Calculated properties

cubic perovskite SrFeO3 (211)
functional: r²SCAN
remark: on (211), N next to Fe and Sr, H to Fe and O, at a higher saddle than the lowest, with the bond at 1.27 Å
NH3 dissociation TS energy (r2SCAN): -0.295 eV

hexagonal CaSmGa (11-24) (No. 194)
functional: r²SCAN
remark: on (11−24), N next to Ca and Sm, H to Sm, at a higher saddle than the lowest, with the bond at 1.32 Å
NH3 dissociation TS energy (r2SCAN): -0.347 eV